DFT results

compound, symmetry, case, functional, remark, result
MgAl2Se4, I-42m, -, GGA-PBEsol, without LO-TO splitting, ω_max(Γ) 412 1/cm
Lu3Ag2Al, P-3m1, -, GGA-PBEsol, -, bulk elastic modulus 81 GPa
Co2SiGe2, "P-3m1, trigonal", -, GGA-PBEsol, without LO-TO splitting, ω_max(Γ) 334 1/cm
CsRb2NaF4, Imm2, -, r²SCAN+D3(BJ), without LO-TO splitting, ω_max(Γ) 330 1/cm
ScLuAsTe, "R3m, rhombohedral", -, GGA-PBEsol, -, softest optical mode frequency at q = 0 (negative if unstable) 110.1 1/cm; phonon resistivity ρph perpendicular to c at T = 300 K 24.21 uOhm cm; c-axis resistivity due to electron-phonon scattering at 300 K 110.7 uOhm cm; e-ph coupling constant 0.248; electronic mean free path ℓ at 300 K 6.670 nm
AlPt2Mg, "P4/mmm, tetragonal", lattice fixed to that of MgAu2Al, PET-OMAD-S (machine-learned potential), -, softest optical mode frequency at q = 0 (negative if unstable) 61.85 1/cm
IrY2Si, "Amm2, orthorhombic", under uniaxial strain of -2% in the [001] direction, HISS, -, calculated E_gap 0.0 eV
ZrNb3S8, P-3m1, -, HSE06+D3(BJ), -, volume 19 Å³ per atom
InAlAsSb, Pmm2, -3.6% biaxial strain in the (100) plane, PBEsol on HSE06 bands with spin–orbit coupling, -, "electron mobility (directional average, 300 K) 821.7 cm² V⁻¹ s⁻¹; electron mobility at 300 K averaged over directions in the strained plane 726.2 cm² V⁻¹ s⁻¹; mobility of electrons along the normal to the strained plane at T = 300 K 1013 cm² V⁻¹ s⁻¹; μh (300 K, directional average) 759.4 cm² V⁻¹ s⁻¹; mean μp within the strained plane at T = 300 K 997.7 cm² V⁻¹ s⁻¹; hole mobility μ⊥ at 300 K (perpendicular to the strain plane) 282.6 cm² V⁻¹ s⁻¹"
Ag2ZnSc, "P4mm, tetragonal", -, r²SCAN, -, formation energy -0.2 eV/atom
In4CdP4Se, "R3m, rhombohedral", -, r²SCAN, -, calculated E_gap 0.9 eV
Cd5S4Se, I-4, -, r²SCAN, -, orientationally averaged effective hole mass (harmonic average) 0.328 m_0
Y4SbP2Se, "P2/m, monoclinic", lattice fixed to that of Y4AsP2Se, GGA-PBEsol, -, softest optical mode frequency at q = 0 (negative if unstable) 92.81 1/cm
CdPbAg2Cl6, "R3, rhombohedral", -, GGA-PBEsol, -, elastic constant C44 8.26 GPa; highest Gamma-point phonon wavenumber of the calculated cell 243.2 1/cm; ν (Hill average) 0.421; longitudinal sound velocity vl (polycrystalline) 3.266 km/s; polycrystalline transverse sound velocity 1.207 km/s; θD from elastic constants 139.6 K
CdPb4Te5, "R-3m, rhombohedral", -, GGA-PBEsol, -, θD from elastic constants 162.9 K
ZnMn4SSeTe3, "Cm, monoclinic", -, GGA-PBEsol, not the ground state, volume 26 Å³ per atom
Ge4S7O, "P1, triclinic", -, SevenNet-0 (machine-learned potential), -, volume 24 Å³ per atom
MoRu4Co, R3, +1.6% biaxial strain in the (0001) plane, LDA, -, N(E) within ~0.2 eV of EF 1.203 states/eV per atom
AlScBi2O6, "R3, rhombohedral", -, GGA-PBEsol, -, static εr 45
Zn2Pt2AgLa, "Cccm, orthorhombic", lattice fixed to that of LaAgPt2Al2, PET-OMAD-S (machine-learned potential), without LO-TO splitting, ω_max(Γ) 260 1/cm
InLa2Ge, "Fm-3m, cubic", -, HSE06, -, calculated E_gap 0.0 eV
BiLiSr, "I4_1md, tetragonal", -, PET-OMat-S (machine-learned potential), -, isotropic shear modulus μ (Hill approximation) 15.83 GPa; polycrystalline Young's modulus (Hill) 39.89 GPa; elastic constant C11 57.41 GPa; elastic constant C12 12.01 GPa; elastic constant C13 12.66 GPa; elastic constant C33 59.61 GPa
In6As5N, "P31m, trigonal", -, MACE-MPA-0 (machine-learned potential), -, isotropic shear modulus μ (Hill approximation) 23.68 GPa; polycrystalline Young's modulus (Hill) 62.59 GPa; highest Gamma-point phonon wavenumber of the calculated cell 424.3 1/cm; ΔH_mix relative to InN (P63mc) and InAs (P63mc) 41.85 meV per atom; ν (Hill average) 0.322; Vickers hardness HV from an empirical formula 3.576 GPa
Ga5NiLa, "P4/mmm, tetragonal", -, GGA-PBEsol, -, bulk elastic modulus 85 GPa